Computed values

With DFT (r2SCAN), we obtain for Y2Sc2Sn2O (I4/mmm) an Y spin moment magnitude (with SOC) of 0.17 μ_B, a Sc spin moment magnitude (with SOC) of 0.17 μ_B and a total spin magnetic moment with spin-orbit coupling of 1.67 μB per formula unit.

Calculations on KOsTeO6 (P312) with DFT (r2SCAN) yield an Os spin moment magnitude (with SOC) of 1.24 μ_B.

With r²SCAN+rVV10, we obtain for NaAuUSe3 (Cmcm) a U spin moment magnitude (with SOC) of 1.94 μ_B.

Calculations on K2NaNpF6 (P21/c) with r²SCAN+U yield a Np spin moment magnitude (with SOC) of 3.31 μ_B and a total spin magnetic moment with spin-orbit coupling of 3.89 μB per formula unit.

With DFT (r2SCAN), we obtain for CrFe3Ir4 (I4/mmm) a Cr spin moment magnitude (with SOC) of 2.51 μ_B, a Fe spin moment magnitude (with SOC) of 3.12 μ_B, an Ir spin moment magnitude (with SOC) of 0.19 μ_B and a total spin magnetic moment with spin-orbit coupling of 1.13 μB per formula unit.

With DFT (r2SCAN), we obtain for Ba2Ag5CmS6 (C2/m) a Cm spin moment magnitude (with SOC) of 6.52 μ_B.

With DFT (r2SCAN), we obtain for Na3Cd2OsO6 (C2/m) an Os spin moment magnitude (with SOC) of 1.37 μ_B.

Calculations on Ti2PtGa3 (P63/mmc) with DFT (r2SCAN) yield a Ti spin moment magnitude (with SOC) of 0.96 μ_B.

Calculations on LiNp5S8 (P1) with DFT (r2SCAN) yield a Np spin moment magnitude (with SOC) of 3.53 μ_B and a total spin magnetic moment with spin-orbit coupling of 19.37 μB per formula unit.

Calculations on Ti6PdAu (Pm-3) with DFT (r2SCAN) yield a Ti spin moment magnitude (with SOC) of 0.32 μ_B.

Calculations on BaGdAuS3 (Cmcm) with DFT (r2SCAN) yield a Gd spin moment magnitude (with SOC) of 6.94 μ_B.

Calculations on Ra2FeTaO6 (Fm-3m) with r²SCAN+U yield a Fe spin moment magnitude (with SOC) of 4.06 μ_B.

With r²SCAN+rVV10, we obtain for Ta2Te3Se (P-6m2) a Ta spin moment magnitude (with SOC) of 0.31 μ_B and a total spin magnetic moment with spin-orbit coupling of 1.09 μB per formula unit.

With DFT (r2SCAN), we obtain for YbBi2O4Cl (P4/mmm) an Yb spin moment magnitude (with SOC) of 0.84 μ_B.

With DFT (r2SCAN), we obtain for Nb2Fe3Ir (R-3m) a Fe spin moment magnitude (with SOC) of 2.71 μ_B.

Calculations on tulameenite (FePt2Cu) with DFT (r2SCAN) yield a Fe spin moment magnitude (with SOC) of 3.33 μ_B, a Pt spin moment magnitude (with SOC) of 0.28 μ_B and a total spin magnetic moment with spin-orbit coupling of 3.79 μB per formula unit.

Calculations on U2Pu3O10 (C2/m) with r²SCAN+U yield a U spin moment magnitude (with SOC) of 1.46 μ_B, a Pu spin moment magnitude (with SOC) of 3.61 μ_B and a total spin magnetic moment with spin-orbit coupling of 15.32 μB per formula unit.

With DFT (r2SCAN), we obtain for RbAmO2(CO3) (P6_3/mmc) an Am spin moment magnitude (with SOC) of 3.28 μ_B.

Calculations on Rb2Sc2PaSe6 (C2/m) with r²SCAN+rVV10 yield a Pa spin moment magnitude (with SOC) of 0.86 μ_B and a total spin magnetic moment with spin-orbit coupling of 0.93 μB per formula unit.

Calculations on CsNaNp2Cl8 (C2/m) with r²SCAN+rVV10 yield a Np spin moment magnitude (with SOC) of 3.54 μ_B and a total spin magnetic moment with spin-orbit coupling of 7.76 μB per formula unit.

With r²SCAN+U, we obtain for Rb2Ni2PoO6 (C2/m) a Ni spin moment magnitude (with SOC) of 1.70 μ_B.

Calculations on K3AcU2Te6 (C2/m) with r²SCAN+rVV10 yield a U spin moment magnitude (with SOC) of 2.67 μ_B and a total spin magnetic moment with spin-orbit coupling of 5.79 μB per formula unit.

With r²SCAN+rVV10, we obtain for Rb2UPuS4 (P2/m) a U spin moment magnitude (with SOC) of 2.32 μ_B, a Pu spin moment magnitude (with SOC) of 4.67 μ_B and a total spin magnetic moment with spin-orbit coupling of 7.73 μB per formula unit.

Calculations on Hf8MnPd3 (P4/mmm) with DFT (r2SCAN) yield a Mn spin moment magnitude (with SOC) of 3.81 μ_B.